DFT results

| compound | space group | case | functional | result |
|---|---|---|---|---|
| Hf3Te | I-4, No. 82 | (110) face, 7.9 Å film | r²SCAN | avg. NN distance r_NN 2.887 angstrom; extent of the slab's atomic coordinates along the surface normal 6.612 angstrom; shortest interatomic distance d_min 2.779 angstrom |
| MgHf2C | P6_3/mmc, No. 194 | neutral vacancy on the magnesium sublattice, 32-atom cell | r²SCAN | N(E) within ~0.4 eV of E_F 0.585 states/eV per atom |